* Re (rhenium) (P6₃/mmc), substitutional Co solute on the Re site at the (0001) deformation fault (I2): RPBE on r2SCAN geometries (remark: not checked against measurements) E_seg at the site nearest the fault plane, negative for binding 0.120 eV, E_seg at the most stable site near the fault, negative for binding -0.001 eV
* one scandium atom incorporated on the silicon sublattice of CoSi at 0.6 Å below the Co/Si-terminated (100) face: r2SCAN+rVV10 on rescaled rev-vdW-DF2 geometries (remark: the same calculation in rev-vdW-DF2 missed its lab check on pure metals; the slab may have a lower magnetic state) E_seg (vs. equivalent site 4.4 Å deep, negative when this site is preferred) -1.04 eV